Computed values

Crystal	System	Method	Remark	Result
bare Mo(110)	band of the bend of CH bonded to two C and two Mo (mixed with the bend of CH bonded to two C and Mo; C-C stretch of CH bonded to two C and Mo; the 4th highest in wavenumber of 7 such; 2 modes per cell) at the reacting site before the step C5H5* → C5H4* + H* (earlier: Cp is adsorbed alone), 1.1 nm² cell	DFT (PBEsol)	not checked against measurements	infrared band strength per cell for out-of-plane polarisation 1.2 km/mol
O adatom on Rh(100)	1.7 O atoms/nm², most stable site	rev-vdW-DF2	-	maximum host-atom displacement Δr_max 0.05 angstrom; host deformation energy 0.06 eV